compound  case  method  result
an isolated pair of neutral Mo and Os atoms  lowest electronic state found, positive if the Os end is positive  scalar-relativistic r2SCAN  electric dipole moment at an internuclear distance of 0.8 Å -2.12 D; electric dipole moment at an internuclear distance of 0.9 Å -2.57 D; electric dipole moment at an internuclear distance of 1 Å -2.71 D; electric dipole moment at an internuclear distance of 1.1 Å -2.84 D; electric dipole moment at an internuclear distance of 1.2 Å -1.94 D; electric dipole moment at an internuclear distance of 1.3 Å -0.86 D
gaseous Al(nPr)Cl2  -  PBE0-D3(BJ)  dipole moment of the molecule, μ 2.47 D; HOMO level -8.25 eV; calculated E_LUMO − E_HOMO 7.38 eV; ZPE 253.5 kJ/mol; S° at T = 298 K 398 J/(mol K); harmonic frequency of the strongest IR band 580 cm-1